BEEF-vdW, on RPBE's structures gives a Ti₈Nb₂CrSb₅(100) slab in I422 an adsorption energy of H by BEEF-vdW of -1.02 eV, an adsorption energy of OH by BEEF-vdW of -2.65 eV and an adsorption energy of H less that of OH by BEEF-vdW of 1.63 eV.
r²SCAN+rVV10 predicts that the (10-11) surface of TlCuTe in P-6m2 has a surface energy of 0.45 J/m².
r²SCANh predicts that CaMo₂O₄ in I-4m2 has a net magnetic moment of 0.00 μB per atom.
r²SCAN+rVV10 gives GdRhTe in Pnma (remark: the magnetic order is undecided) a largest atomic moment of 7.05 μB, a magnetisation of 1.27 T, a size of the spin polarisation at Fermi level of 69 % and a lead of parallel spins over the best other order of 2 meV per magnetic atom.